Simulation summary

| Compound | System | Functional | Remark | Result |
|---|---|---|---|---|
| amorphous oxide of In and Ga in the atomic ratio 3:1 | In atom (bonded to 6 O at 2.12 to 2.26 Å), defect-free, quenched sample 8 | LAK on r²SCAN geometries | such values missed their lab check, which had only other elements; a learned potential made the glass | ¹¹⁵In quadrupolar coupling constant C_Q 155 MHz |
| amorphous oxide of In and Zn in the atomic ratio 1:1 | In atom (bonded to 5 O; to 4 O without the defect; 3.41 Å from the defect) at an O vacancy with one H 3.4 Å away (charge -1; as H on metal; the missing O was bonded to 3 In and 1 Zn; the metals nearest to the vacant site are Zn at 1.6 Å, In at 1.9 Å, In at 1.9 Å, In at 2.8 Å and In at 3.4 Å) | DFT (r2SCAN) | such values missed their lab check, which had only other elements; a learned potential made the glass; it may ionize in a larger cell; metals trap two of the electrons, and in HSE06 such forms are almost never as stable as charge +1 | ¹¹⁵In quadrupolar coupling constant C_Q -179 MHz; quadrupolar asymmetry parameter η_Q 0.71 |